DFT results

AlPd2Y3(110) surface (P4/mmm), 4.9 Å film
functional: MS-B86bl
remark: doubtful: it includes the strain energy of another functional's geometry
surface energy: 1.01 J/m2

MnB (Cmcm), (001) surface, 17.6 Å film
functional: HSEsol
remark: doubtful: it includes the strain energy of another functional's geometry
surface energy: 2.82 J/m2

WCr8 (I4/mmm), (110) surface, 12.1 Å film
functional: GGA-PBEsol
surface energy: 3.66 J/m2

NbMo2 (I4/mmm), (110) surface, 9.0 Å film
functional: r²SCAN
surface energy: 2.85 J/m2

In4PdY5(101) surface (P4/mmm), 13.8 Å film
functional: r²SCAN+D3(BJ)
surface energy: 1.44 J/m2

SnAu2(101) surface (I4/mmm), 10.2 Å film
functional: DFT-LDA
remark: doubtful: it includes the strain energy of another functional's geometry
surface energy: 0.83 J/m2

ordered Ga1.5Al0.5NP(11-20) surface (R3m), 3.5 Å film
functional: GGA-PBEsol
surface energy: 0.49 J/m2

Rh4VMg3(10-10) surface (R-3m), 6.2 Å film
functional: rev-vdW-DF2
remark: doubtful: it includes the strain energy of another functional's geometry
surface energy: 1.98 J/m2

InAuSc(10-10) surface (P6_3/mmc), 16.5 Å film
functional: SOGGA
remark: doubtful: it includes the strain energy of another functional's geometry
surface energy: 1.49 J/m2

Pt3RhNb(001) surface (Cmcm), 5.8 Å film
functional: PET-OMat-S (machine-learned potential)
surface energy: 2.35 J/m2

NaRbS(100) surface (P4/nmm), 4.7 Å film
functional: HSE
surface energy: 0.26 J/m2

AlRu4Nb3(110) surface (P4/mmm), 4.3 Å film
functional: PET-MAD-S 1.6 (machine-learned potential)
surface energy: 2.17 J/m2

Ag3W5(100) surface (Immm), 8.3 Å film
functional: TM
remark: doubtful: it includes the strain energy of another functional's geometry
surface energy: 2.96 J/m2

PtSbAs(001) surface (P2_13), 12.4 Å film
functional: r²SCAN
surface energy: 1.00 J/m2

RhMg2Sr(11-20) surface (R3m), 6.9 Å film
functional: HSE
remark: doubtful: it includes the strain energy of another functional's geometry
surface energy: 0.76 J/m2

Ta2Cr (I4/mmm), (001) surface, 4.8 Å film
functional: r²SCAN
surface energy: 2.78 J/m2

RaF2(110) surface (Fm-3m), 6.7 Å film
functional: PET-MAD-S 1.6+D3(BJ) (machine-learned potential)
surface energy: 0.54 J/m2

Al12V(001) surface (Im-3), 7.5 Å film
functional: r²SCAN
surface energy: 1.13 J/m2

Au2GeSb (R-3m), (11-20) surface, 5.9 Å film
functional: HISS
remark: doubtful: it includes the strain energy of another functional's geometry
surface energy: 0.59 J/m2

CoWGe(10-10) surface (P-62m), 15.6 Å film
functional: GGA-PBEsol
surface energy: 2.69 J/m2

Sn3PtIr2La3(10-10) surface (P-62m), 19.4 Å film
functional: GGA-PBEsol
surface energy: 1.21 J/m2

SrLa2 (P-3m1), (10-10) surface, 13.1 Å film
functional: SevenNet-0 (machine-learned potential)
surface energy: 0.21 J/m2

Ni2Co(001) surface (C2/c), 12.0 Å film
functional: MACE-MPA-0 (machine-learned potential)
surface energy: 2.08 J/m2

Ga4Co3(0001) surface (R-3m), 6.4 Å film
functional: GGA-PBEsol
surface energy: 1.58 J/m2

TaSr2O4(100) surface (I4/mmm), 6.0 Å film
functional: GGA-PBEsol
surface energy: 1.03 J/m2

InAgRbCl6(100) surface (C2), 3.5 Å film
functional: GGA-PBEsol
surface energy: 0.13 J/m2

ScNi2P2 (I4/mmm), (100) surface, 5.6 Å film
functional: HSE03
remark: doubtful: it includes the strain energy of another functional's geometry
surface energy: 1.68 J/m2

ordered Zr0.8Ti0.2N(110) surface (I4/m), 20.1 Å film
functional: r²SCAN
surface energy: 2.33 J/m2

Cu2Co5(11-20) surface (R-3m), 6.2 Å film
functional: DFT-LDA
remark: doubtful: it includes the strain energy of another functional's geometry
surface energy: 3.12 J/m2

CoFe2(110) surface (I4/mmm), 5.9 Å film
functional: HSE12s
remark: doubtful: it includes the strain energy of another functional's geometry
surface energy: 2.26 J/m2

ordered Cd0.2Zn0.8Se0.8Te0.2(010) surface (Imm2), 4.1 Å film
functional: HSE
surface energy: 0.25 J/m2

Ti4Pd4Au3 (I4/mmm), (101) surface, 9.9 Å film
functional: GGA-PBEsol
surface energy: 2.30 J/m2